Simulation summary

Q: What does DFT-r2SCAN give for La$_{2}$Ir$_{5}$Zn$_{5}$ (space group Pmmm, orthorhombic)?
A: The unscreened free-electron (Drude) plasma energy is 4.48 eV, the lowest principal unscreened plasma frequency is 2.95 eV, the lowest plasmon frequency is 13.85 eV, the plasmonic figure of merit −ε′/ε″ at 633 nm is 0.44, the solar energy absorption of an opaque layer is 37 % and the luminous transmittance of a 10 nm thick film is 28 %.

Task: estimate the DFT-r2SCAN result for Mn$_{3}$Co$_{8}$Si$_{5}$ (space group Pm$\bar{3}$m, cubic).
Answer: unscreened free-electron (Drude) plasma energy 3.77 eV, solar energy absorption of an opaque layer 52 %, luminous transmittance of a 10 nm thick film 33 % and average imaginary part of the interband relative permittivity (800–2500 nm) 17

Q: What does DFT-r2SCAN give for MgIr4Zn2Sn (space group P4/mmm)?
A: The unscreened free-electron (Drude) plasma energy is 6.56 eV, the lowest plasmon frequency is 18.95 eV, the solar energy absorption of an opaque layer is 41 %, the luminous transmittance of a 10 nm thick film is 29 %, the hyperbolic bandwidth is 0.00 eV and the average imaginary part of the interband relative permittivity (800–2500 nm) is 12.

Q: What does DFT-r2SCAN give for La$_{2}$ScPd$_{4}$Al$_{3}$ (space group P$\bar{4}$m2, tetragonal)?
A: The unscreened free-electron (Drude) plasma energy is 3.59 eV, the lowest principal unscreened plasma frequency is 2.03 eV, the lowest plasmon frequency is 11.91 eV, the plasmonic figure of merit −ε′/ε″ at 633 nm is 0.48, the solar energy absorption of an opaque layer is 39 % and the luminous transmittance of a 10 nm thick film is 35 %.

Q: What does r2SCAN+rVV10 give for In3Se (space group Imma)?
A: The unscreened free-electron (Drude) plasma energy is 4.82 eV, the lowest principal unscreened plasma frequency is 4.56 eV, the lowest plasmon frequency is 12.59 eV, the plasmonic figure of merit −ε′/ε″ at 633 nm is 0.15, the solar energy absorption of an opaque layer is 37 % and the luminous transmittance of a 10 nm thick film is 21 %.

Q: What does DFT-r2SCAN give for Sc$_{6}$Zn$_{2}$In (space group Immm, orthorhombic)?
A: The unscreened free-electron (Drude) plasma energy is 1.70 eV, the lowest principal unscreened plasma frequency is 0.99 eV, the lowest plasmon frequency is 13.10 eV, the plasmonic figure of merit −ε′/ε″ at 633 nm is 0.39, the solar energy absorption of an opaque layer is 43 % and the luminous transmittance of a 10 nm thick film is 37 %.

Task: estimate the DFT-r2SCAN result for Ba$_{4}$AgAu$_{3}$ (space group Pmm2, orthorhombic).
Answer: unscreened free-electron (Drude) plasma energy 3.78 eV, lowest principal unscreened plasma frequency 2.90 eV, lowest plasmon frequency 7.20 eV, plasmonic figure of merit −ε′/ε″ at 633 nm 0.57, solar energy absorption of an opaque layer 46 % and luminous transmittance of a 10 nm thick film 54 %

Q: What does DFT-r2SCAN give for B2 HfRu?
A: The unscreened free-electron (Drude) plasma energy is 4.19 eV, the lowest plasmon frequency is 12.86 eV, the solar energy absorption of an opaque layer is 48 %, the luminous transmittance of a 10 nm thick film is 22 % and the average imaginary part of the interband relative permittivity (800–2500 nm) is 26.

Q: What does DFT-r2SCAN give for Hf2NiPdCu2Al2 (space group P-4m2)?
A: The unscreened free-electron (Drude) plasma energy is 3.89 eV, the lowest principal unscreened plasma frequency is 3.80 eV, the lowest plasmon frequency is 15.75 eV, the plasmonic figure of merit −ε′/ε″ at 633 nm is 0.16, the solar energy absorption of an opaque layer is 48 % and the luminous transmittance of a 10 nm thick film is 38 %.

Task: estimate the DFT-r2SCAN result for Mg3Ga8 (space group C2/m).
Answer: unscreened free-electron (Drude) plasma energy 7.44 eV, lowest principal unscreened plasma frequency 6.95 eV, lowest plasmon frequency 13.58 eV, plasmonic figure of merit −ε′/ε″ at 633 nm 1.1, solar energy absorption of an opaque layer 17 % and luminous transmittance of a 10 nm thick film 10 %

Task: estimate the DFT-r2SCAN result for IrZnGe (space group P4/nmm, tetragonal).
Answer: unscreened free-electron (Drude) plasma energy 4.83 eV, lowest principal unscreened plasma frequency 4.28 eV, lowest plasmon frequency 1.13 eV, transparency bandwidth above the plasmon resonance 0.00 eV, solar energy absorption of an opaque layer 54 % and luminous transmittance of a 10 nm thick film 30 %

Task: estimate the DFT-r2SCAN result for Ir$_{2}$HfGa (space group P4/mmm, tetragonal).
Answer: unscreened free-electron (Drude) plasma energy 5.04 eV, lowest principal unscreened plasma frequency 2.81 eV, lowest plasmon frequency 18.08 eV, solar energy absorption of an opaque layer 48 %, luminous transmittance of a 10 nm thick film 31 % and hyperbolic bandwidth 0.69 eV

Task: estimate the DFT-r2SCAN result for CaIn2 (space group Imma).
Answer: unscreened free-electron (Drude) plasma energy 3.82 eV, lowest principal unscreened plasma frequency 3.03 eV, lowest plasmon frequency 11.39 eV, solar energy absorption of an opaque layer 40 %, luminous transmittance of a 10 nm thick film 16 % and hyperbolic bandwidth 0.00 eV

Q: What does DFT-r2SCAN give for Nb$_{7}$Ga$_{3}$ (space group C2/m, monoclinic)?
A: The unscreened free-electron (Drude) plasma energy is 2.90 eV, the lowest principal unscreened plasma frequency is 2.65 eV, the lowest plasmon frequency is 19.79 eV, the solar energy absorption of an opaque layer is 39 %, the luminous transmittance of a 10 nm thick film is 16 % and the hyperbolic bandwidth is 0.00 eV.

Task: estimate the DFT-r2SCAN result for LaMgZn (space group Pmma, orthorhombic).
Answer: unscreened free-electron (Drude) plasma energy 4.10 eV, lowest principal unscreened plasma frequency 3.19 eV, lowest plasmon frequency 11.51 eV, plasmonic figure of merit −ε′/ε″ at 633 nm 0.78, solar energy absorption of an opaque layer 33 % and luminous transmittance of a 10 nm thick film 27 %

Task: estimate the r2SCAN+rVV10 result for SnSb$_{11}$ (space group P3m1, trigonal).
Answer: unscreened free-electron (Drude) plasma energy 3.06 eV, lowest principal unscreened plasma frequency 2.69 eV, lowest plasmon frequency 15.34 eV, plasmonic figure of merit −ε′/ε″ at 633 nm 0.26, solar energy absorption of an opaque layer 29 % and luminous transmittance of a 10 nm thick film 8 %

Task: estimate the DFT-r2SCAN result for YMg$_{3}$Zn (space group P2$_{1}$/m, monoclinic).
Answer: unscreened free-electron (Drude) plasma energy 4.29 eV, lowest principal unscreened plasma frequency 3.06 eV, lowest plasmon frequency 11.67 eV, plasmonic figure of merit −ε′/ε″ at 633 nm 0.45, solar energy absorption of an opaque layer 32 % and luminous transmittance of a 10 nm thick film 24 %

Task: estimate the DFT-r2SCAN result for ordered Ta$_{0.5}$Nb$_{1.5}$Se (space group C2/m, monoclinic).
Answer: unscreened free-electron (Drude) plasma energy 2.48 eV, lowest principal unscreened plasma frequency 2.14 eV, lowest plasmon frequency 21.49 eV, solar energy absorption of an opaque layer 43 %, luminous transmittance of a 10 nm thick film 23 % and hyperbolic bandwidth 0.00 eV

Task: estimate the DFT-r2SCAN result for La$_{2}$ScRh$_{4}$Ga$_{3}$ (space group P$\bar{4}$m2, tetragonal).
Answer: unscreened free-electron (Drude) plasma energy 3.11 eV, lowest principal unscreened plasma frequency 3.00 eV, lowest plasmon frequency 13.00 eV, solar energy absorption of an opaque layer 45 %, luminous transmittance of a 10 nm thick film 23 % and hyperbolic bandwidth 0.00 eV

Task: estimate the DFT-r2SCAN result for ScCoNiB$_{2}$ (space group I$\bar{4}$m2, tetragonal).
Answer: unscreened free-electron (Drude) plasma energy 5.28 eV, lowest principal unscreened plasma frequency 4.56 eV, lowest plasmon frequency 8.48 eV, plasmonic figure of merit −ε′/ε″ at 633 nm 0.46, solar energy absorption of an opaque layer 38 % and luminous transmittance of a 10 nm thick film 27 %

Task: estimate the DFT-r2SCAN result for EuAl$_{2}$Ge$_{2}$ (space group P$\bar{3}$m1, trigonal).
Answer: unscreened free-electron (Drude) plasma energy 2.26 eV, lowest principal unscreened plasma frequency 1.38 eV, lowest plasmon frequency 14.42 eV, solar energy absorption of an opaque layer 59 %, luminous transmittance of a 10 nm thick film 32 % and hyperbolic bandwidth 0.00 eV

Q: What does DFT-r2SCAN give for Sc4AuGeC2 (space group P-6m2)?
A: The unscreened free-electron (Drude) plasma energy is 3.47 eV, the lowest principal unscreened plasma frequency is 0.92 eV, the lowest plasmon frequency is 12.69 eV, the solar energy absorption of an opaque layer is 49 %, the luminous transmittance of a 10 nm thick film is 22 % and the hyperbolic bandwidth is 0.28 eV.

Q: What does DFT-r2SCAN give for ordered RhIn$_{0.5}$Al$_{0.5}$ (space group P4/mmm, tetragonal)?
A: The unscreened free-electron (Drude) plasma energy is 5.31 eV, the lowest principal unscreened plasma frequency is 4.95 eV, the lowest plasmon frequency is 17.80 eV, the solar energy absorption of an opaque layer is 44 %, the luminous transmittance of a 10 nm thick film is 31 % and the hyperbolic bandwidth is 0.00 eV.

Q: What does DFT-r2SCAN give for ZrNi$_{5}$P (space group P4/mmm, tetragonal)?
A: The unscreened free-electron (Drude) plasma energy is 2.61 eV, the lowest principal unscreened plasma frequency is 2.48 eV, the lowest plasmon frequency is 16.95 eV, the solar energy absorption of an opaque layer is 42 %, the luminous transmittance of a 10 nm thick film is 15 % and the hyperbolic bandwidth is 0.00 eV.

Task: estimate the DFT-r2SCAN result for La$_{2}$PtIn$_{3}$ (space group P6$_{3}$/mmc, hexagonal).
Answer: unscreened free-electron (Drude) plasma energy 3.38 eV, lowest principal unscreened plasma frequency 3.06 eV, lowest plasmon frequency 11.66 eV, plasmonic figure of merit −ε′/ε″ at 633 nm 0.00, solar energy absorption of an opaque layer 41 % and luminous transmittance of a 10 nm thick film 21 %

Task: estimate the DFT-r2SCAN result for Pt2AuB2 (space group I4/mmm).
Answer: unscreened free-electron (Drude) plasma energy 6.03 eV, lowest principal unscreened plasma frequency 4.05 eV, lowest plasmon frequency 11.14 eV, solar energy absorption of an opaque layer 47 %, luminous transmittance of a 10 nm thick film 27 % and hyperbolic bandwidth 0.33 eV

Q: What does DFT-r2SCAN give for TaMoFe (space group P4/nmm)?
A: The unscreened free-electron (Drude) plasma energy is 4.23 eV, the lowest principal unscreened plasma frequency is 2.29 eV, the lowest plasmon frequency is 22.30 eV, the solar energy absorption of an opaque layer is 38 %, the luminous transmittance of a 10 nm thick film is 15 % and the hyperbolic bandwidth is 0.00 eV.

Task: estimate the DFT-r2SCAN result for Mg$_{5}$Ag$_{2}$Ga$_{2}$ (space group C2/m, monoclinic).
Answer: unscreened free-electron (Drude) plasma energy 5.08 eV, lowest principal unscreened plasma frequency 4.71 eV, lowest plasmon frequency 11.41 eV, plasmonic figure of merit −ε′/ε″ at 633 nm 0.43, solar energy absorption of an opaque layer 27 % and luminous transmittance of a 10 nm thick film 13 %

Task: estimate the DFT-r2SCAN result for Hf$_{5}$Ga$_{3}$ (space group P6$_{3}$/mcm, hexagonal).
Answer: unscreened free-electron (Drude) plasma energy 2.52 eV, lowest principal unscreened plasma frequency 2.13 eV, lowest plasmon frequency 16.37 eV, solar energy absorption of an opaque layer 46 %, luminous transmittance of a 10 nm thick film 19 % and hyperbolic bandwidth 0.00 eV

Task: estimate the DFT-r2SCAN result for LaPt$_{4}$B (space group P6/mmm, hexagonal).
Answer: unscreened free-electron (Drude) plasma energy 3.90 eV, lowest principal unscreened plasma frequency 2.68 eV, lowest plasmon frequency 19.50 eV, plasmonic figure of merit −ε′/ε″ at 633 nm 0.13, solar energy absorption of an opaque layer 40 % and luminous transmittance of a 10 nm thick film 21 %

Q: What does DFT-r2SCAN give for LaFeSi$_{2}$ (space group R$\bar{3}$m, rhombohedral)?
A: The unscreened free-electron (Drude) plasma energy is 3.03 eV, the lowest plasmon frequency is 15.08 eV, the solar energy absorption of an opaque layer is 49 %, the luminous transmittance of a 10 nm thick film is 32 % and the average imaginary part of the interband relative permittivity (800–2500 nm) is 31.

Task: estimate the DFT-r2SCAN result for Pd$_{5}$CuBi$_{2}$ (space group Pmma, orthorhombic).
Answer: unscreened free-electron (Drude) plasma energy 3.76 eV, lowest principal unscreened plasma frequency 3.21 eV, plasmonic figure of merit −ε′/ε″ at 633 nm 0.21, solar energy absorption of an opaque layer 38 %, luminous transmittance of a 10 nm thick film 23 % and hyperbolic bandwidth 0.00 eV